DFT results

* SnVF4 (Cmmm): r2SCAN+U shifted to the HSE06 gap RI at 589 nm (along a) 1.81, refractive index n$_b$ at 589 nm 1.79, refractive index n in the crystallographic c direction at λ = 589 nm 1.96
* rhombohedral Fe$_{12}$As$_5$ (R32): r²SCAN absorption cross section per unit volume of a small sphere in water from 400 to 700 nm 15 μm²/μm³, absorption cross section per unit volume of a small sphere in water from 700 to 1350 nm 4.4 μm²/μm³
* V2Si4O11 (P-1): r2SCAN+U bandgap pressure coefficient α$_P$ 5.5 meV/GPa, calculated band-gap deformation potential dE_g/d ln V -0.48 eV, calculated volume deformation potential of the minimum direct band gap -0.53 eV, volume dependence of the magnetic moment, ∂ln m/∂ln V 0.12, bulk modulus 86.9 GPa
* tetragonal Zr$_5$Te$_4$ (I4/m): r²SCAN Drude plasma energy ħΩ_p 2.46 eV, Fermi-surface rms average of v$_F$ 3.00 ×10⁵ m/s, ρ$_{0λ}$ product 25.7 ×10⁻¹⁶ Ω m², minimum plasma frequency 2.37 eV, Drude plasma energy (maximum over directions) 2.50 eV, figure of merit ρλ along the optimal transport axis 25.0 ×10⁻¹⁶ Ω m²
* triclinic C$_6$H$_8$N$_{10}$S$_2$Zn (P$\bar{1}$): r2SCAN+rVV10 shear modulus 3.7 GPa, Young's modulus 10.3 GPa, negative ratio of transverse to axial strain 0.38, ρ 1.88 g cm⁻³, bulk modulus 13.9 GPa, universal anisotropic index 5.9
* triclinic Ag$_4$GeO$_4$ (P$\bar{1}$): r²SCAN ΔH$_f$ -0.70 eV/atom
* tetragonal CrFe$_2$Pt (P4/mmm): r²SCAN orbital-resolved DOS at E$_F$ for Cr 3d (eV⁻¹ per Cr atom) 0.21, orbital-resolved DOS at E$_F$ for Fe 3d (eV⁻¹ per Fe atom) 0.45, orbital-resolved DOS at E$_F$ for Pt 5d (eV⁻¹ per Pt atom) 0.090
* Co2NiCuN (P4/mmm): r²SCAN interband part of Im ε(ω) at a photon energy of 0.5 eV 27, interband part of Im ε(ω) at a photon energy of 0.75 eV 26, interband part of Im ε(ω) at a photon energy of 1 eV 28, interband part of Im ε(ω) at a photon energy of 1.25 eV 22, interband part of Im ε(ω) at a photon energy of 1.5 eV 21, interband part of Im ε(ω) at a photon energy of 2 eV 16